Simulation summary

- monoclinic SrThTe4 (P21, #4): r²SCAN+rVV10 ρ_calc 7.18 g cm⁻³, cohesive energy 4.49 eV per atom
- orthorhombic Mg2IrH3 (Fmmm, #69): r²SCAN with the coupling to phonons r2SCAN Sommerfeld coefficient 1.58 mJ/(mol K²)